Calculated properties

With r²SCAN, we obtain for interstitial O2 in amorphous Ga-Zn-O (Ga:Zn = 5:1) (charge 0, as a triplet O2 molecule, with O bonded to no metal, and O bonded to no metal) (remark: a learned potential made the glass) a d_O–O of 1.210 Å, a maximum harmonic wavenumber ν̃_max of the defect atoms, host held fixed of 1539 1/cm and an average Bader effective charge of the O in question of -0.07 e.